Calculated properties

r2SCAN+rVV10 run on clean W(110), reaction SiH3(NSi2H6) → SiH3* + NSi2H6* at a full inhibitor layer of butanethiol (bound by BuSH → C4H9S* + ½ H2; 6.1 per nm²), less one molecule per cell,, 1.48 nm² cell (remark: other bonds change too; the inhibitors move aside, over an unknown barrier; the reference layer relaxed to a lower form) finished: Bader atomic charge of the Si atom taking part in the reaction, at the transition state = 1.39 e, Bader atomic charge of the N atom taking part in the reaction, at the transition state = -2.22 e
r2SCAN+rVV10 run on amorphous SiO2 surface with an OH density of 4.1 nm⁻², reaction O-[C5H10F3Si]* + MoO2Cl2 → O-MoOCl2(O[C5H10F3Si])* at a full inhibitor layer of (dimethylamino)dimethyl(3,3,3-trifluoropropyl)silane (bound by SiMe2(C2H4CF3)(NMe2) + H* → SiC5H10F3* + C2H7N; 2.1 per nm²), 1.45 nm² cell (remark: an unconfirmed saddle; one patch of a glass that a learned potential made; the slab has a lower form) finished: Bader atomic charge of the Si atom taking part in the reaction, at the transition state = 3.00 e, Bader atomic charge of the Mo atom taking part in the reaction, at the transition state = 2.51 e